| crystal | symmetry | case | functional | result |
|---|---|---|---|---|
| Mo1 S2 | #194 | 2H phase, stretched in the [10-10] direction, transverse and shear stresses relaxed | r²SCAN+rVV10 | gap between the layers (at 0% tensile strain) 3.103 Å; gap between the layers (at 1% tensile strain) 3.102 Å; gap between the layers (at 2.5% tensile strain) 3.098 Å; gap between the layers (at 5% tensile strain) 3.089 Å; gap between the layers (at 7.5% tensile strain) 3.077 Å; gap between the layers (at 10% tensile strain) 3.071 Å |
| C | #194 | graphite-type structure, uniaxial tension along [10-10], all other stress components relaxed | r²SCAN+rVV10 | gap between the layers (at 12.5% tensile strain) 3.366 Å; gap between the layers (at 15% tensile strain) 3.368 Å; gap between the layers (at 17.5% tensile strain) 3.372 Å; gap between the layers (at 20% tensile strain) 3.359 Å; gap between the layers (at 22.5% tensile strain) 3.356 Å; gap between the layers (at 25% tensile strain) 3.342 Å |